Calculated properties

We ran r2SCAN+rVV10 on a gallium substitutional on tungsten in ordered W0.5Mo0.5SSe (Pmn2_1) (1 of 4 replaced) and found that its ΔE_sub is 4.17 eV.

When Zr substituting for Ti in TiIrGe (P63/mmc) (1 in 12) is calculated with r2SCAN+rVV10, the ΔE_sub is -0.06 eV.

When a tin substitutional on palladium in L12 Pd3V (1 of 24 replaced) is calculated with r2SCAN (remark: not the ground state), the cell length a is 3.901 angstrom, the mean dopant–neighbour distance over the 12 closest atoms is 2.803 angstrom and the volumetric strain based on volume per atom is 1.442 %.

We ran r2SCAN on Au2RhSc3 (P4/mmm) and found that its density of states within about 0.4 eV of the Fermi energy is 0.628 states/eV per atom.

When Ga2CuPSeS (C222_1) is calculated with HSE06, the ΔE_f is -0.62 eV per atom.

We ran PBEsol on Ga2CaSr2Ge2 (Immm) and found that its density of states within about 0.4 eV of the Fermi energy is 0.335 states/eV per atom.

When ordered In0.6Ga0.4As (C2) is calculated with r2SCAN, the conduction-band effective mass is 0.02 m₀. Experiment gives In0.6Ga0.4As (alloy, F-43m) an electron mass of 0.038 m_e (300 K, n-type, n = 1e18 to 1e19 cm-3, infrared reflectivity).

We ran PBEsol+DMFT on a (001)-oriented surface of TaTiO4 (P2/c) (7.5 Å thick layer) and found that its long-time d-shell moment in the paramagnet (maximum over sites) is 0.922 μ_B and its maximum equal-time d-shell moment is 1.358 μ_B.

We ran v2-sregTM on a bismuth substitutional on tellurium in cubic antiperovskite Na3TeH (1 of 8 replaced) and found that its total spin magnetic moment of the cell is 0.996 μ_B and its maximum spin magnetic moment on a single atom is 0.339 μ_B.

When a (11-20)-oriented surface of ordered Ba0.5Sr0.5O (P-6m2) (3.6 Å thick layer) is calculated with PBEsol, the electron affinity is 0.99 eV.

We ran MACE-MPA-0 (machine-learned potential) on Si substituting for Ga (next to 4 As) in In2GaAs2Sb (Pmm2) (1 in 4) and found that its ΔE_sub is 1.10 eV.

We ran HSEsol on Ni5Co (Cmmm) and found that its density of states within about 0.2 eV of the Fermi energy is 0.363 states/eV per atom, its spin polarization around the Fermi energy is -46.47 % and its maximum spin magnetic moment on a single atom is 2.147 μ_B.

When a neutral palladium vacancy (site 2 of 2) in AuPd3Mg4 (R-3m) (32-site supercell, all Δμ = 0 relative to the elemental phases) is calculated with PET-MAD-S 1.6 (machine-learned potential), the formation enthalpy is 1.33 eV.

We ran HISS on a (110)-oriented surface of Ga4PtIr3 (P4/mmm) (10.3 Å thick layer) and found that its calculated band-gap energy is 0.00 eV.

We ran MS2 on ZrTi2Fe2Cu (I4mm) (remark: doubtful: it includes the strain energy of another functional's geometry) and found that its ΔE_f is -0.25 eV per atom.

We ran LDA on Sr4Ga12Al15Si (Imm2) and found that its density of states within about 0.4 eV of the Fermi energy is 0.295 states/eV per atom.